DFT results

| crystal | symmetry | case | method | remark | defect formation energy [eV] |
|---|---|---|---|---|---|
| orthorhombic RhCu5 | Cmmm | neutral antisite rhodium on the copper sublattice (site 3 of 3), 36-atom cell, Cu-rich | DFT-HSE06 | doubtful: it includes the strain energy of another functional's geometry | 0.40 |